First-principles data

Sn2PbF6 (P1) by r2SCAN+rVV10 → formation energy -2.5 eV per atom
dwornikite (NiSO4·H2O) by r2SCAN+U → largest atomic moment 1.73 μB, magnetisation 0.00 T, lead of parallel spins over the best other order -3 meV per magnetic atom
CsCl-type RuSi (Pm-3m) by DFT (r2SCAN) → density 8.67 g/cm³, energy above competing phases 10 meV/atom, cohesive energy 6.13 eV/atom, states at Fermi level 0.12 per eV per atom; vs experimental value: density 8.5 g/cm³ (β, B2)
Ga6Cu2Co (I4/mmm) by DFT (r2SCAN) → density 7.24 g/cm³, energy above competing phases 38 meV/atom, cohesive energy 3.39 eV/atom, states at Fermi level 0.38 per eV per atom
LiFrS (P213) by hybrid DFT (HSE06) → calculated band gap 3.4 eV
RbMnH3 (P63/mmc) by DFT (r2SCAN) → formation energy -0.2 eV per atom
ScHfFe4 (R-3m) by DFT (r2SCAN) → magnetic moment 1.2 μB per atom
Na2IrO4 (Pbam) by r2SCAN+rVV10 (remark: the magnetic order is undecided) → magnetic moment 0.1 μB per atom
Ge (germanium) (P-6m2), NM calculation by DFT (r2SCAN) → formation energy 0.2 eV per atom
Ga8CeK (Cmmm) by DFT (r2SCAN) → formation energy -0.4 eV per atom
Cu2GaAlS4 (I-4) by PBEsol, harmonic → lowest optical phonon at Γ (negative if imaginary) by PBEsol 82 cm⁻¹, highest phonon at Γ without the LO shift by PBEsol 431 cm⁻¹, lowest phonon among the waves that double the cell (negative if imaginary) by PBEsol 65 cm⁻¹, most imaginary phonon (negative, or 0 if there is none) by PBEsol 0 cm⁻¹, top of the phonon spectrum by PBEsol 458 cm⁻¹, mean phonon frequency by PBEsol 235 cm⁻¹
Mn3As2 (P-4m2) by DFT (r2SCAN) → volume 17 Å³ per atom